compound; space group; system; theory; remark; result
CdZn3Se2Te2; R3m; neutral Te-on-Cd antisite, 32-atom cell, from the pure elements; optB86b-vdW; doubtful: it includes the strain energy of another functional's geometry; defect formation enthalpy ΔHf 2.54 eV
hexagonal ZrP; P6_3/mmc; -; r2SCAN+rVV10; -; density of electronic states g(E) within roughly 0.4 eV on either side of the Fermi level 0.300 states/eV per atom